DFT results

According to r2SCAN+rVV10, Bi2ScU3Te3 [P63/mcm] has a smallest unscreened plasma frequency for any polarisation direction of 0.86 eV, an intraband plasma frequency maximised over crystal directions of 2.65 eV, a Fermi velocity (RMS average) of 2.72 10⁵ m/s, a bulk resistivity times mean free path, ρ_0λ of 68.1 10⁻¹⁶ Ω m², a resistivity times electron mean free path along the axis where the product is smallest of 34.7 10⁻¹⁶ Ω m² and a ρλ along the worst axis of 131.2 10⁻¹⁶ Ω m².
According to r2SCAN, L10 TiGa [P4/mmm] has a smallest unscreened plasma frequency for any polarisation direction of 4.44 eV, an intraband plasma frequency maximised over crystal directions of 5.31 eV, a Fermi velocity (RMS average) of 4.97 10⁵ m/s, a bulk resistivity times mean free path, ρ_0λ of 9.9 10⁻¹⁶ Ω m², a resistivity times electron mean free path along the axis where the product is smallest of 8.9 10⁻¹⁶ Ω m² and a ρλ along the worst axis of 12.7 10⁻¹⁶ Ω m².
According to r2SCAN, TbPd6Au [Fm-3m] has a smallest unscreened plasma frequency for any polarisation direction of 4.67 eV, an intraband plasma frequency maximised over crystal directions of 4.67 eV, a Fermi velocity (RMS average) of 4.63 10⁵ m/s, a bulk resistivity times mean free path, ρ_0λ of 12.6 10⁻¹⁶ Ω m², a resistivity times electron mean free path along the axis where the product is smallest of 12.6 10⁻¹⁶ Ω m² and a ρλ along the worst axis of 12.6 10⁻¹⁶ Ω m².
At the r2SCAN+rVV10 level, Ni2Ta6C3S6 [P-3m1] shows a smallest unscreened plasma frequency for any polarisation direction of 0.54 eV, an intraband plasma frequency maximised over crystal directions of 2.07 eV, a Fermi velocity (RMS average) of 3.33 10⁵ m/s, a bulk resistivity times mean free path, ρ_0λ of 66.3 10⁻¹⁶ Ω m², a resistivity times electron mean free path along the axis where the product is smallest of 46.9 10⁻¹⁶ Ω m² and a ρλ along the worst axis of 383.4 10⁻¹⁶ Ω m².